LAK on r2SCAN geometries predicts that an O atom (bonded to 1 Ga and 3 Zn; to 1 Ga and 2 Zn without the defect; 2.79 Å from the defect) at interstitial H (charge -1; as a hydroxyl; nearest metals Zn at 2.2 Å, Zn at 2.4 Å, Zn at 2.5 Å, Zn at 2.6 Å and Zn at 2.7 Å) in Ga-Zn-O in the amorphous phase (Ga:Zn at. ratio 1:2) (remark: such values missed their lab check; a learned potential made the glass; metals trap two of the electrons, and in HSE06 such forms are almost never as stable as charge +1; includes a lasting rearrangement of the glass) has a ¹⁷O C_Q of -3.11 MHz.

r2SCAN gives O vacancy at the a-type threading edge dislocation in ZnO (P6_3mc) (Burgers vector 1/3⟨11-20⟩, line along [0001], glide plane (1-100), core structure: 8 ring, one defect per 10.4 Å of line) a core-centre distance of the minimum-energy site, charge +2 of 0.2 Å and an excess Voronoi cell volume in the defect-free core at its preferred segregation site (charge state +2) of -1.1 %.

HSE06-D3(BJ)//r2SCAN+rVV10 predicts that a neutral Te atom on Sb's site in AlSb(110) clean surface (1.61 nm² cell) (remark: r2SCAN+rVV10 missed its lab check; its electronic state is in doubt; may include the trapping of the dopant's carrier; the reference's carrier lies at the surface, so it depends on that one's depth) has an E_seg(6→surface), negative = favourable of -0.83 eV, a subsurface segregation energy from layer 6 to layer 2, negative if favored of -0.13 eV, a segregation energy from the 6th to the 3rd atomic layer, negative if favorable of -0.29 eV and a layer-6-to-layer-4 segregation energy, negative values favour segregation of -0.22 eV.

r2SCAN predicts that an W atom inserted into amorphous Zr2Al2O7 (charge 0, mean over cells) (remark: a learned potential made the glass; an electronic state is unsure) has a Q_Bader(W) at the initial minimum of the migration path of 1.31 e, a total spin moment at the initial state (IS) of the hop of 0.0 μ_B, a d_min(W–X), X = any atom, migration initial state of 1.96 Å and a host strain energy at the start of the migration path of 5.55 eV.

r2SCAN ΔSCF on r2SCAN+rVV10 geometries predicts that a C atom (bonded to 3 H and Zn; one of 2 alike) of intact adsorbed ZnMe2 on clean TiN(100) surface (coverage 0.86 per nm²) (remark: its lab check passed, but had no case like this; the hole is probably overscreened in this small cell) has an EB(C 1s) (EF = 0, calibrated to one experimental line) of 284.47 eV.

PBEsol ΔSCF on HSE06 geometries predicts that a Si atom (bonded to 3 N at 1.75 to 1.85 Å and 2 Si at 2.28 to 2.48 Å; 1.3 Å from the defect's centre; 4.7 Å into the amorphous Si3N4 from the interface at the N face (000-1) of Al0.25Ga0.75N) at an N vacancy (charge -1; 5.3 Å into the amorphous Si3N4 from the interface at the N face (000-1) of Al0.25Ga0.75N) in a stack of Si3N4 on polar-face Al0.25Ga0.75N (remark: atoms' shifts narrowly missed their lab check; one small model of the interface; the frozen core made Si's shifts 12% too large in test molecules) has a silicon 2p binding energy minus its average over the interior of the amorphous Si3N4 lacking the defect of -1.77 eV, an initial-state Si 2p CLS vs. the mean line of the defect-free a-Si3N4 interior of -1.34 eV and a final-state contribution to the Si 2p core-level shift relative to the mean line inside defect-free amorphous Si3N4 of -0.43 eV.

PBE0-D3(BJ)/SMD//B3LYP-D4 with no outer waters and a literature proton hydration energy gives the aqueous equilibrium [Y(C2HO4)(H2O)6]²⁺ + H2O ⇌ [Y(C2O4)(H2O)7]⁺ + H⁺ (ligand, in any protonation state: oxalate) (remark: the same calculation in ωB97M-V/SMD missed its lab check; the method's mean absolute error on like measurements is 4.1 log units) a negative base-10 logarithm of the acid dissociation constant at 25 °C of 3.5.

HSE06 gives Rh substituting for Si (RhSi) in beta-Si3N4 (charge -1, spin 1, about C1 symmetry, nucleus: N with 2 Si at 1.65 to 1.66 Å and 1 Rh at 2.05 Å, 2.05 Å from the atom with the most spin) a ¹⁴N Fermi contact hyperfine constant of 14.9 MHz, a dipolar hyperfine coupling T of ¹⁴N (A∥ = A_iso + 2T) of 3.36 MHz, a ¹⁴N NQCC of -1.67 MHz, an asymmetry parameter of the electric-field-gradient (EFG) tensor of 0.18, a Voronoi spin population of the atom of 0.172 electrons and a site-projected net spin of s character (PAW sphere) of 0.011 electrons.

HSE06 on r2SCAN geometries gives an O atom (of a hydroxyl; neighbours Ga at 1.88 Å (which has 5 O), Ga at 2.09 Å (5 O); H at 0.990 Å; 0.99 Å from the defect) at interstitial H (charge -1; as a hydroxyl; nearest metals Zn at 2.3 Å, Ga at 2.3 Å, Ga at 2.4 Å, Ga at 2.7 Å and Ga at 3.0 Å) in amorphous Ga-Zn oxide (Ga:Zn = 5:1) (remark: such values missed their lab check; a learned potential made the glass; metals trap two of the electrons; includes a lasting rearrangement of the glass; the sign means little, as η is near 1) a ¹⁷O C_Q of -5.49 MHz and an EFG tensor asymmetry of 0.98.

PBEsol gives a CuInP2S6-type monolayer of AgBiP2Se6 in its polar form (the polar form is taken with its dipole pointing up, doped by two symmetric gates, carriers at 300 K, atoms held fixed, steps are vacuum above minus below, each extrapolated to the plane midway between the outermost atoms) (remark: not checked against measurements) an electrostatic potential jump at a sheet hole density of 10×10¹³ cm⁻² of 137.9 mV, an electrostatic potential jump at a sheet hole density of 3×10¹³ cm⁻² of 176.8 mV, an electrostatic potential jump at a sheet hole density of 1×10¹³ cm⁻² of 187.5 mV, a potential step at zero carrier density of 192.7 mV, an electrostatic potential difference across the stack at an electron concentration of 1×10¹³ cm⁻² of 184.4 mV and an electrostatic potential difference across the stack at an electron concentration of 3×10¹³ cm⁻² of 179.7 mV.

DD-r2SCAN predicts that the Mg-Mg pair (MgSi–MgSi) in 4H-SiC (on the hexagonal site of Si and the quasi-cubic site of Si, net spin 2 μB at charge 0 and 3 μB at charge -1, in a metastable form at charge -1) (remark: the spin is unsure; may be a broken-symmetry spin state; from an extrapolated curve; such barriers missed their lab check, and real ones can be far lower) has a classical activation energy for hole capture at charge -1, from the CC diagram of 0.34 eV.

rev-vdW-DF2 predicts that HCOOH adsorbed on Mo(321) precovered with 10.8 F per nm² (1.11 nm² cell) has a total net Bader charge summed over the adsorbate atoms of 0.05 e, a ΔΦ_ads of -0.69 eV and an ω_max of the adsorbate (harmonic) of 3119 cm⁻¹.